Crystal	System	Theory	Remark	Result
bare amorphous InGaZnO4	surface In atom (bonded to 3 O, and to C of the adsorbate; 0.6 Å below the adsorbate-free surface's top heavy atom) beside reacted AlMe3 (split into C2H6Al (on O and Zn) and CH3 (on In)), coverage 0.86 per nm²	r²SCAN+rVV10	one small patch, and a learned potential made the glass; other products may be lower	minimum In–O bond length 2.01 Å; largest bond length d(In–O) 2.19 Å; surface–adsorbate In–C bond length 2.16 Å
bare bixbyite In2O3(111)	surface In atom (bonded to 5 O, and to O of the adsorbate; 1.3 Å below the adsorbate-free surface's top heavy atom; one of 2 alike) beside reacted MoO2Cl2 (split into ClMoO2 (on In and O) and Cl (on In)), coverage 0.56 per nm²	r²SCAN+rVV10	other products may be lower	minimum In–O bond length 2.10 Å; largest bond length d(In–O) 2.23 Å; surface–adsorbate In–O bond length 2.31 Å